First-principles data

We ran r2SCAN+rVV10 on a surface O atom (bonded to Si, and to Zr of the adsorbate; 0.4 Å below the adsorbate-free surface's top heavy atom) beside the adsorbed product of the step O-Zr(NMe2)3* + O → O-Zr(NMe2)2(NMeCH2)* + OH (earlier: Zr(NMe2)4 binds at O-H and loses NMe2 as HNMe2) on α-cristobalite SiO2(101) with 4.9 single silanols per nm² (coverage 0.61 per nm²) (remark: the product may have lower forms) and found that its interatomic distance between bonded O and Si atoms is 1.59 Å and its oxygen–zirconium bond distance to the adsorbate is 2.01 Å.